With DFT-r2SCAN, we obtain for Mg$_2$Pb$_2$SnS$_5$ [R3m, rhombohedral] (under uniaxial strain of +1.2% in the [0001] direction) a cell length a of 3.950 Å, a c of 50.45 Å, a D$_{calc}$ of 5.422 g cm⁻³, a mean nearest-neighbour (NN) spacing of 2.775 Å, a shortest Sn–neighbor distance in the first coordination shell of 2.877 Å and a d$_{max}$ from Sn to its first coordination shell of 2.916 Å.